First-principles data

Pb2CdTeO6 in C2/c by r²SCAN -> √⟨u_a²⟩ of Te at 298 K 0.070 Å, rms displacement of Te along the b axis at 298 K 0.067 Å, u_rms,∥c(Te, 298 K) 0.064 Å, √⟨u_a²⟩ of O at 298 K 0.109 Å, rms displacement of O along the b axis at 298 K 0.104 Å, u_rms,∥c(O, 298 K) 0.104 Å
MnCrGeO6 in P42nm by r2SCAN+U -> u_rms,∥c(O, 298 K) 0.058 Å, √⟨u_⊥c²⟩ of O at 298 K 0.067 Å
Mn2(SO4)(OH)2 in C2/c by r2SCAN+U -> √⟨u_a²⟩ of S at 298 K 0.081 Å, rms displacement of S along the b axis at 298 K 0.088 Å, u_rms,∥c(S, 298 K) 0.094 Å, √⟨u_a²⟩ of O at 298 K 0.106 Å, rms displacement of O along the b axis at 298 K 0.113 Å, u_rms,∥c(O, 298 K) 0.113 Å
lithium orthoplumbate (Li4PbO4) in Cmcm by r²SCAN -> √⟨u_a²⟩ of O at 298 K 0.087 Å, rms displacement of O along the b axis at 298 K 0.094 Å, u_rms,∥c(O, 298 K) 0.086 Å
ScAlWO6 in P-31c by r²SCAN -> u_rms,∥c(Sc, 298 K) 0.065 Å, √⟨u_⊥c²⟩ of Sc at 298 K 0.075 Å, u_rms,∥c(Al, 298 K) 0.075 Å, √⟨u_⊥c²⟩ of Al at 298 K 0.060 Å, u_rms,∥c(W, 298 K) 0.065 Å, √⟨u_⊥c²⟩ of W at 298 K 0.053 Å
melilite-type Ba2CoGe2O7 by r2SCAN+U -> u_rms,∥c(Ba, 298 K) 0.092 Å, √⟨u_⊥c²⟩ of Ba at 298 K 0.096 Å, u_rms,∥c(Co, 298 K) 0.096 Å, √⟨u_⊥c²⟩ of Co at 298 K 0.082 Å, u_rms,∥c(Ge, 298 K) 0.075 Å, √⟨u_⊥c²⟩ of Ge at 298 K 0.080 Å
HfTi2Pd4Sb4 in I-42m by r²SCAN -> u_rms,∥c(Sb, 298 K) 0.078 Å, √⟨u_⊥c²⟩ of Sb at 298 K 0.079 Å
LaAcO2Te in I4mm by r²SCAN -> u_rms,∥c(Te, 298 K) 0.102 Å, √⟨u_⊥c²⟩ of Te at 298 K 0.102 Å
Mg2CrN3 in Cmc21 by r²SCAN -> √⟨u_a²⟩ of N at 298 K 0.072 Å, rms displacement of N along the b axis at 298 K 0.072 Å, u_rms,∥c(N, 298 K) 0.083 Å
SrV10O15 in Cmce by r2SCAN+U -> √⟨u_a²⟩ of O at 298 K 0.069 Å, rms displacement of O along the b axis at 298 K 0.070 Å, u_rms,∥c(O, 298 K) 0.071 Å
nickel tungstate (NiWO4) in P2/c by r2SCAN+U -> √⟨u_a²⟩ of Ni at 298 K 0.068 Å, rms displacement of Ni along the b axis at 298 K 0.069 Å, u_rms,∥c(Ni, 298 K) 0.064 Å, √⟨u_a²⟩ of W at 298 K 0.062 Å, rms displacement of W along the b axis at 298 K 0.055 Å, u_rms,∥c(W, 298 K) 0.051 Å
NaH2PO4·2H2O in P212121 by r²SCAN -> √⟨u_a²⟩ of Na at 298 K 0.145 Å, rms displacement of Na along the b axis at 298 K 0.139 Å, u_rms,∥c(Na, 298 K) 0.135 Å, √⟨u_a²⟩ of H at 298 K 0.198 Å, rms displacement of H along the b axis at 298 K 0.189 Å, u_rms,∥c(H, 298 K) 0.186 Å
Cs2Co3S4 in Ibam by r²SCAN -> √⟨u_a²⟩ of Cs at 298 K 0.134 Å, rms displacement of Cs along the b axis at 298 K 0.132 Å, u_rms,∥c(Cs, 298 K) 0.139 Å, √⟨u_a²⟩ of Co at 298 K 0.103 Å, rms displacement of Co along the b axis at 298 K 0.106 Å, u_rms,∥c(Co, 298 K) 0.112 Å
In(TeO3)Cl in P21/c by r2SCAN+rVV10 -> √⟨u_a²⟩ of In at 298 K 0.109 Å, rms displacement of In along the b axis at 298 K 0.078 Å, u_rms,∥c(In, 298 K) 0.073 Å, √⟨u_a²⟩ of Te at 298 K 0.088 Å, rms displacement of Te along the b axis at 298 K 0.081 Å, u_rms,∥c(Te, 298 K) 0.074 Å
trimanganese carbide (Mn3C) in Pnma by r²SCAN -> √⟨u_a²⟩ of Mn at 298 K 0.067 Å, rms displacement of Mn along the b axis at 298 K 0.072 Å, u_rms,∥c(Mn, 298 K) 0.070 Å, √⟨u_a²⟩ of C at 298 K 0.066 Å, rms displacement of C along the b axis at 298 K 0.103 Å, u_rms,∥c(C, 298 K) 0.081 Å
Mg4IrPdSi2 in P-6m2 by r²SCAN -> u_rms,∥c(Mg, 298 K) 0.087 Å, √⟨u_⊥c²⟩ of Mg at 298 K 0.094 Å, u_rms,∥c(Ir, 298 K) 0.067 Å, √⟨u_⊥c²⟩ of Ir at 298 K 0.059 Å, u_rms,∥c(Pd, 298 K) 0.080 Å, √⟨u_⊥c²⟩ of Pd at 298 K 0.070 Å
Sm3(BO3)S3 in P-1 by r²SCAN -> √⟨u_a²⟩ of Sm at 298 K 0.074 Å, rms displacement of Sm along the b axis at 298 K 0.077 Å, u_rms,∥c(Sm, 298 K) 0.078 Å, √⟨u_a²⟩ of B at 298 K 0.080 Å, rms displacement of B along the b axis at 298 K 0.077 Å, u_rms,∥c(B, 298 K) 0.080 Å
LaInS3 in Pnma by r²SCAN -> √⟨u_a²⟩ of S at 298 K 0.092 Å, rms displacement of S along the b axis at 298 K 0.089 Å, u_rms,∥c(S, 298 K) 0.090 Å
BaGe2As2 in P42mc by r2SCAN+rVV10 -> u_rms,∥c(Ba, 298 K) 0.112 Å, √⟨u_⊥c²⟩ of Ba at 298 K 0.121 Å, u_rms,∥c(Ge, 298 K) 0.092 Å, √⟨u_⊥c²⟩ of Ge at 298 K 0.092 Å, u_rms,∥c(As, 298 K) 0.106 Å, √⟨u_⊥c²⟩ of As at 298 K 0.094 Å
SrCo3(PO4)3 in Imma by r2SCAN+U -> √⟨u_a²⟩ of Sr at 298 K 0.090 Å, rms displacement of Sr along the b axis at 298 K 0.100 Å, u_rms,∥c(Sr, 298 K) 0.074 Å, √⟨u_a²⟩ of Co at 298 K 0.069 Å, rms displacement of Co along the b axis at 298 K 0.067 Å, u_rms,∥c(Co, 298 K) 0.078 Å
BiSbSe3 in Pnma by r2SCAN+rVV10 -> √⟨u_a²⟩ of Se at 298 K 0.134 Å, rms displacement of Se along the b axis at 298 K 0.118 Å, u_rms,∥c(Se, 298 K) 0.126 Å
Ca2Pt3Al9 in Cmcm by r²SCAN -> √⟨u_a²⟩ of Al at 298 K 0.072 Å, rms displacement of Al along the b axis at 298 K 0.073 Å, u_rms,∥c(Al, 298 K) 0.085 Å
La2ZnPdO6 in P21/c by r²SCAN -> √⟨u_a²⟩ of Pd at 298 K 0.058 Å, rms displacement of Pd along the b axis at 298 K 0.057 Å, u_rms,∥c(Pd, 298 K) 0.058 Å, √⟨u_a²⟩ of O at 298 K 0.086 Å, rms displacement of O along the b axis at 298 K 0.090 Å, u_rms,∥c(O, 298 K) 0.088 Å
Na2HPO3·5H2O in Pmn21 by r2SCAN+rVV10 -> √⟨u_a²⟩ of P at 298 K 0.125 Å, rms displacement of P along the b axis at 298 K 0.104 Å, u_rms,∥c(P, 298 K) 0.117 Å, √⟨u_a²⟩ of O at 298 K 0.153 Å, rms displacement of O along the b axis at 298 K 0.135 Å, u_rms,∥c(O, 298 K) 0.158 Å